| Compound | Symmetry | System | Theory | Result | measured |
|---|---|---|---|---|---|
| rock-salt ZrN | Fm-3m | - | r2SCAN | a 4.586 Å; density 7.247 g/cc; average nearest-neighbor distance 2.293 Å; mean interatomic distance between zirconium and its 6 nearest neighbouring atoms 2.293 Å | a = 4.619 Å (cubic), density 7.349 g/cm³ (NaCl type, X-ray density) |
| YScCu2O2Te2 | P4mm, #99 | - | PBEsol | a 3.851 Å; c lattice constant 9.263 Å; density 6.627 g/cc; average nearest-neighbor distance 2.385 Å | - |
| ZrSnS3Se | P3m1 | - | r2SCAN+rVV10 | a 3.708 Å; c lattice constant 11.97 Å; density 4.487 g/cc; average nearest-neighbor distance 2.595 Å | - |
| tetragonal SrC2 | I4/mmm | - | HSE06 | a 4.111 Å; c lattice constant 6.795 Å; density 3.229 g/cc; average nearest-neighbor distance 1.758 Å; minimum distance from C to its nearest neighbors 1.252 Å; first-shell C bond distance (max.) 1.252 Å | a = 4.11, c = 6.68 Å (tetragonal), density 3.19 g/cm³ (pycnometry) |
| scandium sulfide (Sc2S3) | R-3, #148 | at 0.5 GPa | r2SCAN | a 6.410 Å; c lattice constant 18.20 Å; density 2.863 g/cc; average nearest-neighbor distance 2.544 Å; minimum distance from S to its nearest neighbors 2.536 Å; first-shell S bond distance (max.) 2.640 Å | Sc2S3 (Fddd) at ambient pressure: density 2.91 g/cm³ |
| CsCO3 | R-3c, #167 | - | r2SCAN | a 5.992 Å; density 2.702 g/cc; average nearest-neighbor distance 1.635 Å | - |
| Cd7S4Se3 | Imm2 | - | HSE06 | a 4.239 Å; b-axis length 29.68 Å; c lattice constant 5.995 Å; density 5.074 g/cc; average nearest-neighbor distance 2.573 Å; mean interatomic distance between selenium and its 4 nearest neighbouring atoms 2.648 Å | - |
| lutetium cobalt iridium germanide (LuCoIrGe2) | I-4m2, #119 | +0.75% biaxial strain in the (001) plane | r2SCAN | a 4.022 Å; c lattice constant 10.10 Å; density 11.61 g/cc; average nearest-neighbor distance 2.533 Å; minimum distance from Co to its nearest neighbors 2.392 Å; first-shell Co bond distance (max.) 2.392 Å | - |
| gallium nitride (GaN) | P42/mnm, #136 | - | r2SCAN | a 5.468 Å; c lattice constant 3.183 Å; density 5.845 g/cc; average nearest-neighbor distance 1.916 Å | GaN (hexagonal, P63mc): density 6.07 g/cm³ |
| MgYTeSe | Cm, #8 | - | r2SCAN | a 6.989 Å; b-axis length 4.035 Å; c lattice constant 7.477 Å; density 5.301 g/cc; average nearest-neighbor distance 2.855 Å; mean interatomic distance between magnesium and its 6 nearest neighbouring atoms 2.858 Å | - |
| NbWSSe3 | P3m1, #156 | at 2 GPa | r2SCAN+D3(BJ) | a 3.316 Å; c lattice constant 12.47 Å; density 7.631 g/cc; average nearest-neighbor distance 2.513 Å; minimum distance from S to its nearest neighbors 2.426 Å; first-shell S bond distance (max.) 2.426 Å | - |
| strontium ruthenium phosphide (SrRuP) | P4/nmm, #129 | -0.8% biaxial strain in the (001) plane | r2SCAN | a 3.987 Å; c lattice constant 9.144 Å; density 5.018 g/cc; average nearest-neighbor distance 2.615 Å; minimum distance from P to its nearest neighbors 2.322 Å; first-shell P bond distance (max.) 2.322 Å | - |